First-principles data

Within r2SCAN with HSE06 band edges, the Ni_{i} defect in orthorhombic Ta3N5 (remark: a lower state may be missing; a further charge may be stable; a charge may not be stable) is found to have a highest stable charge state of 4 e. Within HSE06, Ge on Mg's site in MgAl2O4 spinel (Fd-3m) (remark: a further charge may be stable) is found to have a highest stable charge state of 2 e and a minimum stable charge q_min of 0.00 e. Within dielectric-dependent range-separated hybrid r2SCAN, isolated chromium adatom on an unsupported 2H-MoTe2 monolayer is found to have a most positive stable charge state of 1 e and a most negative thermodynamically stable charge of 0.00 e. Within HSE06, the Mg_{i} defect in YAl3N4 (No. 8) (an ordered alloy) (remark: a lower state may be missing; a further charge may be stable; this method missed its lab check) is found to have a highest stable charge state of 2 e and a minimum stable charge q_min of 0.00 e. The Ba_{Hf} defect in ferroelectric orthorhombic HfO2 was studied in HSE06 (remark: a further charge may be stable), where its highest stable charge state equals 0.00 e and its minimum stable charge q_min equals -2 e. Interstitial Ni in AlSb (F-43m) was studied in DD-RSH-CAM (remark: a lower state may be missing; this method missed its lab check), where its highest stable charge state equals 1 e and its minimum stable charge q_min equals -1 e. Within r2SCAN with HSE06 band edges, the Ce_{Al} defect in alpha-Al2O3 (No. 167) (remark: not checked against measurements) is found to have a highest stable charge state of 1 e and a minimum stable charge q_min of 0.00 e. Within HSE06, interstitial Ni in diamond-cubic Ge (Fd-3m) (remark: a lower state may be missing; a further charge may be stable; a charge may not be stable; this method missed its lab check) is found to have a highest stable charge state of 1 e and a minimum stable charge q_min of 0.00 e. The Sn_{Cd} defect in wurtzite CdS was studied in HSE06 (remark: a further charge may be stable), where its highest stable charge state equals 2 e and its minimum stable charge q_min equals 0.00 e. The B_{Sb} defect in InSb-I was studied in DD-RSH-CAM (remark: a further charge may be stable; this method missed its lab check), where its highest stable charge state equals 0.00 e and its minimum stable charge q_min equals -2 e. Within HSE06, the Rh_{In} defect in ZB InAs (remark: a lower state may be missing; this method missed its lab check) is found to have a highest stable charge state of 1 e and a minimum stable charge q_min of 0.00 e. The Hf_{Ga} defect in corundum-type Ga2O3 was studied in r2SCAN with HSE06 band edges (remark: a further charge may be stable; this method missed its lab check), where its highest stable charge state equals 1 e and its minimum stable charge q_min equals 0.00 e. The B_{Ge} defect in cristobalite-like GeSe2 (No. 122) was studied in HSE06 (remark: a further charge may be stable; not checked against measurements), where its highest stable charge state equals 1 e and its minimum stable charge q_min equals -1 e. Within HSE06, the H_{i} defect in CuAu-ordered GaAlAs2 (No. 115) (an ordered alloy) (remark: a lower state may be missing) is found to have a highest stable charge state of 1 e and a minimum stable charge q_min of -1 e. The Cl_{O} defect in wurtzite ZnO was studied in DD-RSH-CAM (remark: a further charge may be stable; this method missed its lab check), where its highest stable charge state equals 1 e and its minimum stable charge q_min equals 0.00 e. Within r2SCAN with HSE06 band edges, the Ru_{i} defect in GeSi3 (No. 115) (an ordered alloy) (remark: a lower state may be missing; this method missed its lab check) is found to have a highest stable charge state of 1 e and a minimum stable charge q_min of 0.00 e. Nb on C's site in 4H-SiC (P63mc) (on the 2a site with 4 Si neighbours at a mean 1.89 Å) was studied in HSE06 (remark: a charge may not be stable; a further charge may be stable), where its highest stable charge state equals 3 e. Within HSE06, the Zn_{Li} defect in LiNbO3-type LiTaO3 (remark: a further charge may be stable; this method missed its lab check) is found to have a highest stable charge state of 1 e and a minimum stable charge q_min of 0.00 e. Within HSE06, La on Ge's site in alpha-GeTe (R3m) (remark: a further charge may be stable; this method missed its lab check) is found to have a highest stable charge state of 1 e and a minimum stable charge q_min of 0.00 e. Within DD-RSH-CAM, interstitial Na in rutile GeO2 (P42/mnm) (remark: a lower state may be missing; this method missed its lab check) is found to have a highest stable charge state of 1 e and a minimum stable charge q_min of 0.00 e. Within DD-RSH-CAM, the Fe_{i} defect in B4C (No. 8) (remark: a lower state may be missing; this method missed its lab check) is found to have a highest stable charge state of 2 e and a minimum stable charge q_min of -1 e. Bi on Al's site in wurtzite AlN (P63mc) was studied in DD-RSH-CAM, where its highest stable charge state equals 2 e. Within r2SCAN with HSE06 band edges, the Ce_{In} defect in bixbyite In2O3 (No. 206) (on the 24d site with 6 O neighbours at a mean 2.19 Å) (remark: a further charge may be stable; not checked against measurements) is found to have a highest stable charge state of 1 e and a minimum stable charge q_min of 0.00 e. N on Si's site in free-standing monolayer MoSi2N4 was studied in dielectric-dependent range-separated hybrid r2SCAN, where its most positive stable charge state equals 0.00 e and its most negative thermodynamically stable charge equals -2 e. Within HSE06, the Si_{Al} defect in rhombohedral perovskite LaAlO3 (remark: a further charge may be stable; this method missed its lab check) is found to have a highest stable charge state of 1 e and a minimum stable charge q_min of 0.00 e. Within r2SCAN+rVV10 with HSE06 band edges, the Cl_{As} defect in In3AlAs4 (No. 215) (an ordered alloy) is found to have a highest stable charge state of 2 e and a minimum stable charge q_min of 0.00 e. Er on Si's site in diamond cubic Si (Fd-3m) was studied in r2SCAN with HSE06 band edges (remark: this method missed its lab check), where its highest stable charge state equals 1 e and its minimum stable charge q_min equals -1 e. Pb on B's site in h-BN (P63/mmc) was studied in HSE06 (remark: this method missed its lab check), where its highest stable charge state equals 1 e and its minimum stable charge q_min equals -1 e. Cl on O's site in B-Nb2O5 (C2/c) (on the 8f site with 2 Nb neighbours at a mean 1.94 Å) was studied in DD-RSH-CAM (remark: a lower state may be missing; a further charge may be stable; this method missed its lab check), where its highest stable charge state equals 1 e and its minimum stable charge q_min equals -1 e. Within HSE06, the O_{N} defect in ScAl7N8 (No. 8) (an ordered alloy, on the 2a site with 3 Al + 1 Sc neighbours at a mean 1.92 Å) (remark: a lower state may be missing; a further charge may be stable; this method missed its lab check) is found to have a highest stable charge state of 1 e and a minimum stable charge q_min of -1 e. The Zn_{i} defect in tetragonal BaTiO3 (No. 99) was studied in DD-RSH-CAM (remark: the perfect host is probably unstable at 0 K; a lower state may be missing; a further charge may be stable; this method missed its lab check), where its highest stable charge state equals 2 e and its minimum stable charge q_min equals 0.00 e. Within DD-RSH-CAM, the Ni_{i} defect in GeAsSe (No. 52) (remark: a lower state may be missing; a further charge may be stable; this method missed its lab check) is found to have a highest stable charge state of 2 e and a minimum stable charge q_min of 0.00 e.